{"formula": "Ni2SbAsO8", "sg": "#44", "xc": "HSE06", "net spin moment [Bohr magnetons per atom]": 0.17}
{"formula": "Hf4GaS8", "sg": "#216", "xc": "HSE06", "electronic DOS in a window of about ±0.4 eV centered on the Fermi energy [states/eV per atom]": 0.336}
{"formula": "moganite (SiO2)", "case": "under uniaxial strain of -1.5% in the [100] direction", "observed": "unstrained SiO2 (hexagonal): density 2650 kg/m³ (298 K)", "xc": "r2SCAN", "cell parameter a [Å]": 13.60, "lattice constant b [Å]": 4.869, "c [Å]": 8.677, "density [g/cm³]": 2.660, "mean nearest-neighbour (NN) spacing [Å]": 1.611, "shortest O–neighbor distance in the first coordination shell [Å]": 1.609}
{"formula": "BeCdSeTe", "sg": "#115", "xc": "LDA", "V/N [Å³/atom]": 23.9}